Calculated properties

| Formula | Symmetry | Method | Largest spin moment within a sphere [μB] |
|---|---|---|---|
| monoclinic KCo2Se3 | No. 11 | r2SCAN meta-GGA | 2.14 |